Computed values

Task: estimate the ωB97X-D3(BJ) result for the gas-phase ligand-exchange reaction Nb(N(CH₃)₂)5 + SiH₂Cl₂ → Nb(N(CH₃)₂)4Cl + SiH₂ClN(CH₃)₂.
Answer: d(Nb-N) for the reacting bond of reactant 1 2.03 Å, Nb–N Mayer bond order in the first reactant (reacting bond) 0.93, Nb partial charge in the first reactant (Hirshfeld scheme) 0.85 e, reacting Si-Cl bond distance in reactant 2 2.04 Å, MBO of the reacting Si–Cl bond in reactant 2 1.18 and Hirshfeld charge at the Si center of the second reactant 0.35 e